CeCu₂Si₂, thin (100)-oriented layer, about 8 Å thick
functional: HSE12s
workfunction: 3.95 eV

HfTaNi<sub>6</sub> (space group P-6m2)
functional: GGA-PBEsol
DOS within ~0.4 eV of E<sub>F</sub>: 0.459 states/eV per atom

Ti<sub>3</sub>Sn(100) surface (space group I4/mmm), t<sub>film</sub> = 4.0 Å
functional: DFT-LDA
DOS within ~0.2 eV of E<sub>F</sub>: 1.296 states/eV per atom

MoCl3Br (space group Immm)
functional: PET-OMat-S (machine-learned potential)
remark: doubtful: it includes the strain energy of another functional's geometry
formation energy per atom: -0.98 eV per atom

Ag5In2Sn2 (space group P-1)
functional: GGA-PBEsol
lowest zone-center optical phonon frequency (negative if imaginary): 17.65 cm^-1

Mg<sub>6</sub>Bi<sub>2</sub>N(111) surface (space group Fm-3m), t<sub>film</sub> = 15.6 Å
functional: mTASK
theoretical bandgap energy: 0.00 eV

RbMn<sub>5</sub>S<sub>8</sub> (space group C2/m)
functional: HSE06 hybrid DFT
theoretical bandgap energy: 0.00 eV

Ti2W (space group P-3m1)
functional: r²SCAN+SOC
DOS within ~0.4 eV of E<sub>F</sub>: 1.309 states/eV per atom